## amorphous HfO2 with 6.7 OH per nm², methoxo(methyl)bis(methylcyclopentadienyl)hafnium adsorbed on a full inhibitor layer of aniline (bound by aniline + OH* → C6H6N* + H2O; 4.2 per nm²), less one molecule per cell,, 1.19 nm² cell
rev-vdW-DF2//r2SCAN+rVV10 results
remark: not checked against measurements; one patch of a glass that a learned potential made
molecular adsorption energy (negative if bound): -0.73 eV

## clean (111) surface of copper, reaction HCOOH → CHO2* + H* (by C-H scission), 0.88 nm² supercell
optB88-vdW//r2SCAN+rVV10 results
remark: r2SCAN+rVV10 missed its lab check on barriers
activation barrier (from the adsorbed state): 1.30 eV
transition-state energy (relative to the separated reactants): 0.85 eV

## anatase (TiO$_{2}$), $\mathrm{Ta_{i}}$ defect
HSE06 results
remark: this charge state isn't settled
distance from the Ta atom to its nearest neighbour, O (charge +5): 1.85 Å
distance from the Ta atom to its nearest neighbour, O (charge +4): 1.88 Å
distance from the Ta atom to its nearest neighbour, O (charge +3): 2.00 Å

## the reaction Mo(NH2)I* + H* → Mo(NH2)* + HI* on Mo/N-terminated β-Mo2N(001)
optB88-vdW//rev-vdW-DF2 results
remark: the same calculation in rev-vdW-DF2 missed its lab check; the program warned about an electronic state; a much lower path may exist; no saddle, and the path may rise further
energy of the proposed path's top above the separately adsorbed reactants: 3.31 eV

## amorphous HfF4, reaction Hf* + F* + Si(CH3)3(OCH3)(g) → Hf(OCH3)* + SiF(CH3)3(g) at a top Hf atom (originally bonded to 6 F), 1.39 nm² cell
RPBE//r2SCAN+rVV10 results
remark: not checked against measurements; one site of one small amorphous model
reaction energy of the ligand's uptake: -0.37 eV

## a-SiCN:H with 39 at.% H (modeled as Si$_{36}$N$_{22}$C$_{28}$H$_{54}$), reaction Si-CH3 + HCl → Si-Cl + CH4 of one molecule with one Si-CH3 bond, minimum encountered when sampling such bonds
r2SCAN+rVV10 results
remark: barely checked against measurements; the glass is a bond-switching model; probably about 0.2 eV too low, to judge by coupled cluster on molecules; a higher saddle may lie on the way
transition-state energy (relative to the free gas and the empty glass): 0.57 eV

## clean (0001) surface of ruthenium, reaction Hf(MeCp)2Me(OMe) → Hf(MeCp)2(OMe)* + Me* (Hf(MeCp)2Me(OMe) = methoxo(methyl)bis(methylcyclopentadienyl)hafnium) at a full inhibitor layer of ethanol (bound by EtOH → C2H5O* + ½ H2; 5.7 per nm²), in-plane cell area 1.57 nm², pressure of the gas 10 Pa
transition-state theory on r2SCAN+rVV10 results
remark: not checked against measurements; an unconfirmed saddle; the inhibitors move aside, over an unknown barrier; with estimated vibrations
log10 of the prefactor of the reaction from the adsorbed state in s⁻¹ (250 °C): 10.4
log10 of the rate constant of the reaction from the adsorbed state in s⁻¹ (250 °C): -11.9

## gaseous Hf(MeCp)2(OMe), name: methoxobis(methylcyclopentadienyl)hafnium
PBE0-D3(BJ)//ωB97X-D3(BJ) results
remark: not checked against measurements; more diffuse functions might bind the anion more
adiabatic electron affinity: 0.05 eV
anion vertical detachment energy: 0.17 eV

## SiCl$_{2}$OC(CH$_{3}$)(CHC(CH$_{3}$)(O))* → acac* + SiCl$_{2}$* on the Si-terminated IrSi(011) surface (b < a < c), acac: acetylacetonate
r2SCAN+rVV10//rev-vdW-DF2 results
remark: not checked against measurements
reaction energy (each species adsorbed separately): -0.30 eV

## product complex of the gas-phase reaction Si(CH3)3(NHSi(CH3)3) + Si(OH)2(OSiH3)2 → Si(CH3)3(OSi(OH)(OSiH3)2) + Si(CH3)3(NH2), singlet; second reactant: a molecular model of a geminal silanol; surface modeled: silica
ωB97X-D3(BJ) results
Si-N distance (bond that the reaction breaks): 4.35 Å
Si-N Mayer bond order (bond that the reaction breaks): 0.00
H-O distance (bond that the reaction breaks): 2.39 Å
H-O Mayer bond order (bond that the reaction breaks): 0.00
Si-O distance (bond that the reaction forms): 1.66 Å
Si-O Mayer bond order (bond that the reaction forms): 1.04

## a Ge dangling bond (backed by three O) near the interface of GeO2 on Ge(001), 3.7 Å into the amorphous GeO2 from interface 2, total charge 0, reaction: Ge• + NH3 → Ge-NH2 + H
r2SCAN results
remark: one path at one site in one model; the bonds that change differ from those named; an end point may not be fully relaxed; the end is hardly a minimum; the reactants have a lower arrangement; the products have a lower arrangement; only H's modes are counted, with one too many at the saddle; not checked against measurements
zero-point correction to the forward barrier (with hydrogen): -0.263 eV
zero-point correction to the forward barrier (with deuterium): -0.186 eV
zero-point correction to the reverse barrier (with hydrogen): -0.011 eV
zero-point correction to the reverse barrier (with deuterium): -0.008 eV
zero-point correction to the reaction energy (with hydrogen): -0.252 eV
zero-point correction to the reaction energy (with deuterium): -0.178 eV

## the gas-phase dissociative electron attachment e⁻ + Ti(C5Me5)(OMe)2 → Ti(OMe)2⁻ + C5Me5
r2SCAN-D4//ωB97X-D3(BJ) results
remark: not checked against measurements
thermochemical threshold energy at 0 K: 3.45 eV

## bare Si(100), with buckled dimers (p(2×2)), Si atom (in H8NSi3; bonded to 3 H and N; Si-N 1.75 Å) of reacted trisilylamine (split into H8NSi3 (on Si) and H (on Si)), coverage 0.85 per nm²
r2SCAN ΔSCF on r2SCAN+rVV10 geometries results
remark: its lab check passed, but had no case like this; other products may be lower
core-level Si 2p3/2 binding energy (from the vacuum level of the adsorbate-free surface, calibrated to one measured line): 106.67 eV
core-level Si 2p3/2 binding-energy shift (relative to the substrate's own line): 2.42 eV
initial-state part of the Si 2p3/2 shift (relative to the substrate's own line): 0.52 eV
final-state (screening) part of the Si 2p3/2 shift (relative to the substrate's own line): 1.90 eV

## decomposition of adsorbed CCHCHCC to adsorbed CHCHCC and adsorbed atomic carbon on the Mo(111) surface
harmonic transition-state theory on RPBE//rev-vdW-DF2 results
remark: a much lower path may exist
log10 of the forward rate constant in s⁻¹ (200 °C): 0.3
log10 of the forward rate constant in s⁻¹ (300 °C): 2.6
log10 of the forward rate constant in s⁻¹ (400 °C): 4.2
log10 of the backward rate constant in s⁻¹ (300 °C, per site at unit coverages): 2.7

## the gas-phase reaction [RhCl(PF3)2]2 → 2 RhCl(PF3)2
ωB97M(2)//PBE0-D3(BJ) results
remark: not checked against measurements
dissociation enthalpy at 298 K: 250.5 kJ/mol

## low-density amorphous InGaZnO$_{4}$ (4.75 g/cm³), O atom (bonded to 2 Ga and 1 Zn; 2.84 Å from the defect) at an O vacancy holding two H (charge +2; as one H on metal and a hydroxyl; the missing O was bonded to 2 In, 1 Ga and 1 Zn; nearest metals Ga at 1.9 Å, In at 2.2 Å, In at 2.6 Å, Zn at 2.6 Å and Zn at 3.5 Å)
LAK on r2SCAN geometries results
remark: such values missed their lab check; a learned potential made the glass
quadrupole coupling C_Q of ¹⁷O: 4.70 MHz

## the reactant complex of the gas-phase reaction MoO2Br2 + Si(OCH3)(OSiH3)3 → MoO2(CH3O)Br + SiBr(OSiH3)3, singlet; second reactant: a molecular model of a methoxy group; surface modeled: silica
ωB97X-D3(BJ) results
Si-Br distance (bond that the reaction forms): 3.50 Å
Si-Br Mayer bond order (bond that the reaction forms): 0.00

## amorphous InGaZnO_x (In/Ga/Zn molar ratio 1/2/1), O atom (bonded to 1 In, 1 Ga and 1 Zn; 3.00 Å from the defect) at an O vacancy (charge +2; the missing O was bonded to 3 Ga; nearest metals Ga at 2.0 Å, Ga at 2.1 Å, Ga at 2.2 Å, Zn at 2.7 Å and Zn at 3.1 Å)
r2SCAN results
remark: such values missed their lab check; a learned potential made the glass
quadrupole coupling C_Q of ¹⁷O: 5.79 MHz
field-gradient asymmetry η: 0.19

## threefold-coordinated Ga atom with one dangling bond and three N neighbours, near the interface between SiO$_{2}$ and the polar faces of GaN, 0.7 Å into the GaN from interface 1, the Ga face, (0001), of GaN against SiO2, total charge 0, reaction: Ga-H + H′2 → Ga-H′ + HH′
r2SCAN+rVV10 results
remark: one path at one site in one model; an end point may not be fully relaxed; more than one step, with one saddle converged; not checked against measurements
forward barrier: 0.68 eV

## gas-phase reaction TiCp2Cl2 + HF → TiCpFCl2 + CpH
r2SCAN-D4//PBE0-D3(BJ) results
remark: not checked against measurements; the barrier from the reactants' complex may be much higher
activation enthalpy at 298 K (one step, from separated reactants): 95.4 kJ/mol

## substrate-free 1L-TiS$_{3}$ with one adsorbed O atom
HSE06 results
remark: the same atoms are lower as another defect; such sites, shapes and spins missed their lab check
Bader charge of the O atom (charge 0): -1.26 e

## SiHCl(a) → SiH(a) + Cl(a) on NiSi(111)-Ni/Si
RPBE//rev-vdW-DF2 results
remark: not checked against measurements
reaction energy (each species adsorbed separately): -0.81 eV

## amorphous InGaZnO_x (In/Ga/Zn molar ratio 1/1/4), Zn atom (bonded to 4 O; 3.93 Å from the defect) at an O vacancy (charge 0; the missing O was bonded to 1 In, 1 Ga and 1 Zn; nearest metals Ga at 1.4 Å, Zn at 1.5 Å, In at 2.8 Å, Ga at 3.3 Å and Zn at 3.5 Å)
LAK on r2SCAN geometries results
remark: such values missed their lab check; a learned potential made the glass
quadrupole coupling C_Q of ⁶⁷Zn: 14.9 MHz

## lone tungsten atom on a free-standing one-layer 1T-PtS$_{2}$ membrane with two S vacancies, one in each face and as near each other as possible
HSE06+rVV10 on r2SCAN+rVV10 geometries results
remark: the same calculation in r2SCAN+rVV10 missed its lab check; the empty opening is metastable
energy relative to the free atom (at the transition state for passing through): -5.86 eV

## zinc-blende InSb (F$\bar{4}$3m, #216), $\mathrm{B_{i}}$ defect, atoms exchanged with reservoirs of the pure elements
rev-vdW-DF2 with HSE06 band edges results
remark: an unsure finite-size correction; a lower state may be missing; not checked against measurements
formation energy with Fermi level in mid gap: 2.94 eV
most stable charge with Fermi level in mid gap: 1 e

## gaseous SeF, name: selenium monofluoride
CCSD(T)//ωB97X-D3(BJ) results
remark: not checked against measurements
vertical ionization energy: 9.85 eV
adiabatic ionization energy: 9.77 eV
vertical electron affinity: 2.10 eV
anion vertical detachment energy: 2.34 eV

## GaSb-I, $\mathrm{P_{Sb}}$ defect, 1 × 10²⁰ neutral defects per cubic centimeter
HSE06 (partly with r2SCAN force constants) + T-matrix and Boltzmann transport results
remark: the same calculation in r2SCAN missed its lab check
lattice thermal conductivity at 200 K: 41.8 W/(m K)
lattice thermal conductivity at 400 K: 22.6 W/(m K)
lattice thermal conductivity at 600 K: 15.1 W/(m K)

## Al3Ta (I4/mmm), stoichiometric crystal, D022 structure
r2SCAN + transition-state theory with r2SCAN vibrations results
remark: this method missed its lab check on diffusion in compounds; a lower path may exist
Arrhenius activation energy at 300 °C of the net-transport (not tracer) diffusivity of Ta (in the basal plane): 4.32 eV
log10 of the net-transport (not tracer) diffusivity of Ta in cm²/s at 100 °C (in the basal plane): -59.0
log10 of the net-transport (not tracer) diffusivity of Ta in cm²/s at 300 °C (in the basal plane): -38.6
log10 of the net-transport (not tracer) diffusivity of Ta in cm²/s at 400 °C (in the basal plane): -32.9
prefactor of the net-transport (not tracer) diffusivity of Ta (in the basal plane): 0.3 cm²/s
activation volume of the net-transport (not tracer) diffusivity of Ta (in the basal plane): 1.62 atomic volumes

## β-Si3N4(0001) with 6.0 NH2 and 6.0 NH per nm², C atom (bonded to 3 H and C; one of 8 alike) of intact adsorbed Hf(OiPr)4, coverage 0.67 per nm²
PBEsol ΔSCF on r2SCAN+rVV10 geometries results
remark: its lab check passed, but had no case like this
core-level C 1s binding energy (from the vacuum level of the adsorbate-free surface, calibrated to one measured line): 289.22 eV

## AlH$_{3}$Br(ads) → AlH$_{2}$Br(ads) + H(ads) on Al-terminated γ-TiAl(110)
optB88-vdW//rev-vdW-DF2 results
remark: this method puts whole depositions too far uphill; a bond is so stretched that an adsorbate may be little more than its pieces
reaction energy (each species adsorbed separately): -0.25 eV

## gas-phase dissociative electron attachment e⁻ + SnMe → Sn + CH3⁻
B2GP-PLYP-D3(BJ)//ωB97X-D3(BJ) results
remark: not checked against measurements; an atom's spin-orbit lowering may be too small
thermochemical threshold energy at 0 K: 2.26 eV

## Si$_{0.5}$Ge$_{0.5}$(100)-(2×1) slab whose dimer atoms each carry one H, Cl atom (in ClH2Si; bonded to Si) of the adsorbed product of the step Si-H* + SiH2Cl2 → Si-SiH2Cl* + HCl, adsorption density 0.82 nm⁻²
r2SCAN on r2SCAN+rVV10 geometries results
remark: one random arrangement of the alloy; the product may have lower forms
Bader charge of Cl (ground state): -0.77 e
Bader charge of Cl (with the core hole, counting its charge): 0.00 e
adsorbate's gain of Bader electrons with the core hole (which overstates the charge transfer): 0.48